Calculated properties

Ba5Al5Pb (space group P-6m2) | DFT (r2SCAN) | ⟨V_Bader⟩(Ba): 31.2 Å^3 | ⟨V_Bader⟩(Al): 28.6 Å^3 | ⟨V_Bader⟩(Pb): 61.6 Å^3